DFT results

compound & symmetry & method & result \\
\hline
orthorhombic FeIr2 & Cmcm & DFT-r2SCAN & stiffness coefficient c11 417 GPa; stiffness coefficient c12 207 GPa; stiffness coefficient c13 237 GPa; stiffness coefficient c22 418 GPa; stiffness coefficient c23 207 GPa; stiffness coefficient c33 403 GPa \\
monoclinic Cs2CaPaS4 & P2/m & r2SCAN+rVV10 shifted to the HSE06 gap & calculated E_onset − E_g 0.35 eV; absorption threshold for vertical transitions at α = 10 μm⁻¹ 4.69 eV; α at 589 nm (direct transitions only) 0.41 per μm; ideal solar cell efficiency for a 0.5 μm thick absorber with direct absorption only 14.0 % \\